DFT results

## GaH8N4Rb (P4/n)
GGA-PBEsol results
atomic volume: 9.8 A^3/atom

## SnGeSi10 (Cm)
GGA-PBEsol results
atomic volume: 21.3 A^3/atom

## Al3N8Y5 (C2/m)
GGA-PBEsol results
remark: doubtful: this method may have relaxed the cell to another structure than the given one
atomic volume: 12.2 A^3/atom

## BaK2Si4 (Ima2), -0.75% biaxial strain in the (001) plane
CHGNet 0.3.0 (machine-learned potential) results
remark: doubtful: it relaxed to a cell whose proportions differ from the given one's by over 8%
atomic volume: 30.1 A^3/atom

## ordered W0.75Mo0.25 (P2/m), +0.75% uniaxial strain along [100]
SevenNet-l3i5 (machine-learned potential) results
atomic volume: 16.2 A^3/atom

## Hf2Nb3C2N3 (C2/m)
PET-OMat-S (machine-learned potential) results
atomic volume: 11.6 A^3/atom

## ordered AlP0.5As0.5 (P-4m2)
GFN1-xTB (tight binding) results
atomic volume: 21.4 A^3/atom

## Au2IBr (I41md)
SevenNet-0+D3(BJ) (machine-learned potential) results
atomic volume: 31.0 A^3/atom

## CuPt-ordered GaP0.5As0.5
SevenNet-0+D3(BJ) (machine-learned potential) results
atomic volume: 21.4 A^3/atom

## FeO6OsSr2 (I4/mmm)
GGA-PBE results
atomic volume: 12.6 A^3/atom

## GeHf5N8 (F-43m)
GGA-PBEsol results
atomic volume: 12.5 A^3/atom

## ordered HgTe0.25Se0.75 (P-43m), +1% biaxial strain in the (001) plane
GGA-PBE results
atomic volume: 32.7 A^3/atom